Calculated properties

formula & space group & case & theory & remark & result \\
\hline
WCrGe$_2$Si$_2$ & Amm2, No. 38 & +3% biaxial strain in the (001) plane & WC & doubtful & mean density of states in a window of roughly ±0.2 eV centred on E$_F$ 0.188 states/eV per atom \\
VMoN2 & P-3m1 & - & GGA-PBEsol & - & mean density of states in a window of roughly ±0.2 eV centred on E$_F$ 0.467 states/eV per atom; avg. Fermi velocity v$_F$ 5.002 10⁵ m/s \\